{"compound": "Al2AsP", "space_group": "Pmc21, orthorhombic", "method": "PET-OMat-S (machine-learned potential)", "alloy formation enthalpy from the P63mc parent compounds AlAs and AlP [meV per atom]": 3.314}